Simulation summary

With HSE, we obtain for neutral aluminum on the antimony site in InAlAsSb in Pmmn (32-atom cell, from the pure elements) (remark: doubtful: it includes the strain energy of another functional's geometry) a defect formation enthalpy ΔHf of 0.10 eV.

With r²SCAN, we obtain for Ru2PtAl3 in Cmmm a lattice constant a of 4.188 angstrom, a cell parameter along the b axis of 12.60 angstrom and a lattice parameter c of 3.063 angstrom.

Calculations on the (010) facet of Sr5CaO6 in C2/m (16.1 Å film) with vdW-DF3-opt2 yield a conduction band minimum below the vacuum level of 1.89 eV.

Calculations on ordered SrMg0.5Zn0.5 in Fm-3m with TM yield a computed VBM–CBM gap of 0.00 eV.

Calculations on a magnesium dopant on a lanthanum site in LaCuO3 in R-3c (1 in 8) with PBEsol+DMFT yield a largest paramagnetic-state d-shell local moment at long times of 0.086 Bohr magnetons and a largest instantaneous d-electron local moment of 0.937 Bohr magnetons.

With r²SCAN, we obtain for an indium dopant on a germanium site (4-fold site) in Sc2Ni4GaGe3 in P-4m2 (1 in 12) an energy of substitution of 0.98 eV.

Calculations on a (100)-oriented slab of SrMg2PtGa (about 9 Å thick) with TM yield an average DOS within approximately ±0.2 eV of the Fermi level of 0.554 states/eV per atom.

With r²SCAN, we obtain for a neutral vacancy on the vanadium sublattice (next to 2 S and 4 Se) in MoVS3Se in Pmm2 (24-atom cell, from the pure elements) (remark: doubtful: it includes the strain energy of another functional's geometry) a defect formation enthalpy ΔHf of 5.15 eV.

Calculations on an aluminum dopant on a silicon site (site 2 of 4) in RuSi4P4 in P1 (1 in 16) with r²SCAN yield an energy of substitution of 0.76 eV.

With HISS, we obtain for a silicon dopant on an antimony site in PdPt2Sb2 in R-3m (1 in 14) an average DOS within approximately ±0.4 eV of the Fermi level of 0.289 states/eV per atom.

Calculations on a selenium dopant on an oxygen site (site 3 of 3) in WPO5 in C2/c (1 in 20) with r²SCAN yield a lattice constant a of 7.171 angstrom, a cell parameter along the b axis of 8.041 angstrom, a lattice parameter c of 7.255 angstrom, a mean nearest-neighbor distance dNN of the dopant site of 2.142 angstrom and a change in average atomic volume of 3.507 %.

With GGA-PBEsol, we obtain for the (100) surface of MgZn2Se3 in I-4m2 (4.0 Å film) a conduction band minimum below the vacuum level of 3.45 eV.

With MACE-MPA-0 (machine-learned potential), we obtain for Ti6Ni3AgAl2 in I4mm a bulk elastic modulus of 128 GPa.

Calculations on Re substituting for Al in Cr2AlC MAX phase in P63/mmc (1 in 8) with HSE yield an average DOS within approximately ±0.4 eV of the Fermi level of 0.289 states/eV per atom, a spin polarization near EF of -0.13 %, a total spin moment per cell of 25.53 Bohr magnetons and a largest local spin magnetic moment μ_spin of 2.405 Bohr magnetons.

With r²SCAN+SOC, we obtain for LaRhSiN in P4/nmm a cell volume per atom of 16.4 Å³ per atom.

Calculations on Ag8Sb in I4/mmm with HSE yield an average DOS within approximately ±0.2 eV of the Fermi level of 0.229 states/eV per atom.

Calculations on a neutral Ni vacancy (next to 3 Fe, 5 Ni and 4 Pt) in Fe2Pt4Ni5 in C2/m (33-atom cell) with GGA-PBEsol yield an average DOS within approximately ±0.4 eV of the Fermi level of 1.101 states/eV per atom, a spin polarization near EF of -36.39 %, a total spin moment per cell of 29.58 Bohr magnetons and a largest local spin magnetic moment μ_spin of 3.034 Bohr magnetons.

Calculations on AlIn3AsSb3 in Cm with r²SCAN yield a ρ of 5.288 g/cm^3, a mean nearest-neighbour (NN) spacing of 2.630 angstrom, a lattice constant a of 8.963 angstrom, a cell parameter along the b axis of 8.984 angstrom, a lattice parameter c of 7.738 angstrom and a lattice angle β of the conventional cell of 125.1 °.

Calculations on an antimony dopant on a silicon site (site 1 of 2) in NbMoSi2C4 in P3m1 (1 in 8) with r²SCAN yield an energy of substitution of 2.80 eV.

Calculations on the (110) facet of V3CoNi2 in P4/mmm (5.3 Å film) with r²SCAN yield a vacuum work function of 4.43 eV.

Calculations on CdHgMg2SSe3 in Cm with WC (remark: doubtful: it includes the strain energy of another functional's geometry) yield a mixing energy relative to Cd2Mg2SSe3 and Hg2Mg2SSe3 in the P3m1 structure of 0.360 meV/atom.

With r²SCAN, we obtain for Be2HgZn3S6 in C2 an electron band mass of 0.29 m_e.

Calculations on the (11-20) surface of LaIrGe in P63/mmc (6.4 Å film) with HISS yield an average DOS within approximately ±0.2 eV of the Fermi level of 0.819 states/eV per atom.

With PET-OMAD-S (machine-learned potential), we obtain for the (11-20) facet of BaSrZn2Sn2 in P-3m1 (9.2 Å film) a surface energy γ of 0.70 J/m^2.